La3IrPt2 in #12 was studied in r²SCAN+SOC, where its near-Fermi-level density of states (DOS, window half-width ≈ 0.4 eV) equals 0.571 states/eV per atom.
Fr4HfTe4 in I-42m was studied in PET-MAD-S 1.6+D3(BJ) (machine-learned potential), where its lowest zone-center optical phonon frequency (negative if imaginary) equals 24.55 cm⁻¹.
A film, in (110) orientation, of MnPt2Al (t ≈ 12 Å, outermost Al atoms replaced with In) was studied in HSE06, where its WF equals 4.39 eV.
Within r2SCAN, Cl_Se in stannite copper zinc tin selenide (1/16 substitution) is found to have an a-axis length of 5.713 Å, a unit-cell parameter c of 11.42 Å, a mean dopant-site bond length (CN = 4) of 2.618 Å and a volumetric strain based on volume per atom of 0.696 %.
Within PET-OMat-S (machine-learned potential), ReMoAu10 in Imm2 is found to have an E_form of 0.28 eV per atom.
Within PET-OMat-S (machine-learned potential), neutral Vac_S in NaBaAgSnS4 in #82 (32-atom supercell, elemental reference states) is found to have a ΔEf of 1.41 eV.
As_O in BaAlBO3F2 in #190 (1/18 substitution) was studied in r²SCAN+D3(BJ)-ATM (remark: doubtful: it includes the strain energy of another functional's geometry), where its substitution energy equals 8.74 eV.
A two-dimensional structure of SbS2 in #12 (2-layer stack) was studied in rVV10, where its calculated VBM–CBM gap equals 1.17 eV.